Calculated properties

compound  case  method  remark  enthalpy relative to the separated reactants at 298 K [kJ/mol]
product complex of the gas-phase reaction Ru(C2H5)Cp(CO)2 + Si(NH2)4 → Ru(NHSi(NH2)3)(C2H5)(CO)2 + CpH  singlet; second reactant: a molecular model of an amino group; surface modeled: silicon nitride  ωB97M-V//ωB97X-D3(BJ)  not checked against measurements  74.9